First-principles data

Q: What does HSE give for tetragonal AlCoRhMn [P4₂/mmc]?
A: The calculated band gap Eg is 0.00 eV.

Task: estimate the r2SCAN-L result for rhombohedral Pd₃TeSe₅ [R3].
Answer: formation energy per atom -0.29 eV atom⁻¹

Q: What does TASK give for rhombohedral In₄NAs₂Sb [R3m]?
A: The calculated band gap Eg is 0.00 eV.

Q: What does r²SCAN give for orthorhombic In₄PAsSb₂ [Aem2] (0.5 GPa)?
A: The lattice parameter along the a axis is 8.874 Å, the lattice parameter b is 8.852 Å, the lattice constant c is 12.47 Å, the calculated density is 5.484 g/cm³, the average distance from each atom to its closest neighbor is 2.648 Å and the shortest As nearest-neighbour distance is 2.634 Å.

Q: What does MACE-MPA-0 (machine-learned potential) give for hexagonal BiSc₂Sb [P6₃/mmc]?
A: The volume per atom is 26.5 Å3/atom.

Task: estimate the r²SCAN result for orthorhombic AuAgBa₄O₆ [Cmcm] (5 GPa).
Answer: me* 1.27 m_0

Task: estimate the MS-B86bl result for hexagonal RhPbO₃ [P6₃/mmc].
Answer: D(E) averaged from about 0.2 eV below to about 0.2 eV above EF 0.541 states/eV per atom

Q: What does r2SCAN+rVV10 give for orthorhombic SrSiOSe₂ [P2₁2₁2₁]?
A: The calculated band gap Eg is 3.69 eV.

Q: What does PET-MAD-S 1.6 (machine-learned potential) give for ZrTi2Mo [P4/mmm]?
A: The lowest Γ-point phonon frequency excluding acoustic modes (imaginary reported as negative) is 112.9 cm⁻¹.

Q: What does OFR2 give for cubic Co₇Zr [Fm3̄m]?
A: The D(E) averaged from about 0.2 eV below to about 0.2 eV above EF is 1.037 states/eV per atom, the spin polarization around the Fermi energy is -63.10 % and the maximum atom-resolved spin moment is 1.889 μ_B.

Task: estimate the PET-OMat-S (machine-learned potential) result for SmCoSn [P4/nmm].
Answer: formation energy per atom -0.47 eV atom⁻¹

Q: What does HISS give for UBiTe [P4/nmm] (+2% biaxial strain in the (001) plane)?
A: The maximum atom-resolved spin moment is 2.790 μ_B.